With PET-OMAD-S (machine-learned potential), we obtain for CdHg4SSe4 (space group Imm2) (remark: without LO-TO splitting) a maximum zone-center phonon frequency (no LO-TO splitting) of 230 cm-1.